vdW-DF2 gives P at the Te position (PTe) (site 2 of 4) in HfTiSe₂Te₂ [P3m1, no. 156] (1 in every 12 substituted) a density of states N(E) averaged over approximately E_F ± 0.4 eV of 0.347 states/eV per atom.
r2SCAN+SOC predicts that neutral interstitial La (Laᵢ) in LaPd₃In₂ [P6₃/mmc, no. 194] (simulation box of 36 atoms) has a density of states N(E) averaged over approximately E_F ± 0.4 eV of 0.482 states/eV per atom.
r2SCAN+rVV10 predicts that Cu at the Mn position (CuMn) in Hf₂MnRh [P4/mmm, no. 123] (1 in every 8 substituted) has a density of states N(E) averaged over approximately E_F ± 0.4 eV of 0.418 states/eV per atom.
r2SCAN+SOC predicts that Ba₂Ti₂O₅ [P4/mmm, no. 123] has a density of states N(E) averaged over approximately E_F ± 0.4 eV of 0.372 states/eV per atom.
DFT-PBEsol gives a neutral Mg vacancy in Mg2IrSi2 [P4/mbm] (40-atom cell) a density of states N(E) averaged over approximately E_F ± 0.4 eV of 0.252 states/eV per atom.
DFT-r2SCAN predicts that Zr₄TiC₅ [R3̄m, no. 166] has a density of states N(E) averaged over approximately E_F ± 0.4 eV of 0.143 states/eV per atom.
DFT-PBEsol predicts that a neutral Ta-site vacancy (VTa) (site 2 of 3) in ZrTa₅Mo₆ [C2/m, no. 12] (simulation box of 24 atoms) (remark: doubtful: it relaxed to a cell whose proportions differ from the given one's by over 8%) has a density of states N(E) averaged over approximately E_F ± 0.4 eV of 0.951 states/eV per atom.
r2SCAN+D3(BJ) gives a neutral Pt-site vacancy (VPt) (13-fold site) in BaSrPt₈B₂ [P6/mmm, no. 191] (simulation box of 36 atoms) a density of states N(E) averaged over approximately E_F ± 0.4 eV of 0.464 states/eV per atom.